At the r²SCAN with HSE06 band edges level, a native Si interstitial (Si$_\text{i}$) in SrCaSi (space group Pnma, orthorhombic) (defect formation energy minimized over growth conditions) shows a formation energy for E$_F$ in the middle of the band gap of 1.70 eV.
According to r²SCAN with HSE06 band edges, In on the Zn site (InZn) in stannite CuZn$_2$InSe$_4$ (defect formation energy minimized over growth conditions) has a formation energy for E$_F$ in the middle of the band gap of 0.02 eV.
At the r²SCAN with HSE06 band edges level, a Ho substitutional on Zn (HoZn) in MgZn$_2$O$_3$ (space group Imm2, orthorhombic) (defect formation energy minimized over growth conditions) shows a formation energy for E$_F$ in the middle of the band gap of 0.25 eV.
According to r²SCAN with HSE06 band edges, O vacancy in Ba3Bi2(PO4)4 (space group C2/c) (site 8f at 0.07 0.32 0.4, in the growth that favours it most) (remark: further charges may be stable) has a formation energy for E$_F$ in the middle of the band gap of 1.47 eV.